Computed values

According to PBE0-D3(BJ)/SMD//B3LYP-D4, the Si–Ge bond-breaking reaction in the etching of SiGe by aqueous HF₂⁻ with NH₄⁺, modeled by the SiH₃-GeH₃ cluster (associative reaction path, 1 M etchant as a preformed complex, 3 added explicit waters) (remark: this method missed its lab check; the change with temperature is unreliable; rough, as its top isn't a saddle; ωB97M-V's barriers for Ge and SiGe are far above those from measured etch rates) has a log10 of the pseudo-first-order Eyring rate constant per bond in s⁻¹ at 80 °C and 1 mol/L preassociated etchant of -1.5.

At the r2SCAN-D4/SMD//B3LYP-D4 level, the aqueous cleavage of the Si-O bond of Si(OH)2-O in the ring Si(OH)2O(SiH2O)4 (a cluster model of SiO2) by two HF (3 further explicit waters, etchant at 1 mol/L, its parts already together, associative path) (remark: this method missed its lab check; the change with temperature is unreliable) shows a log10 of the pseudo-first-order Eyring rate constant per bond in s⁻¹ at 80 °C and 1 mol/L preassociated etchant of 4.6.

At the ωB97M-V/C-PCM//B3LYP-D4 level, water-induced splitting of the B(OH)₂-OSi(OH)₃ cluster (borosilicate glass model) at its B-O linkage in aqueous medium (in water alone, 1 additional explicit solvent water, associative mechanism) (remark: this method missed its lab check; the change with temperature is unreliable) shows a log10 of the Eyring rate constant per bond (s⁻¹) in pure water at 80 °C of -1.2 and a log10 of the Eyring rate constant per bond (s⁻¹) in pure water at 160 °C of -0.1.

According to ωB97M-V/C-PCM//B3LYP-D4, the oxidation of the Ge–Si bond in the SiGe cluster model GeH(SiH₃)₂-SiH₃ by H₂SO₅ in aqueous solution (microsolvated by 3 additional waters, 1 M etchant with its components preassociated, oxidation in a single step) (remark: this method missed its lab check; the change with temperature is unreliable; probably too high, as this functional overestimates saddles with a long O-O bond; ωB97M-V's barriers for Ge and SiGe are far above those from measured etch rates) has a log10 of the pseudo-first-order Eyring rate constant per bond in s⁻¹ at 80 °C and 1 mol/L preassociated etchant of -9.4 and a log10 of the pseudo-first-order Eyring rate constant per bond in s⁻¹ at 130 °C and 1 mol/L preassociated etchant of -7.7.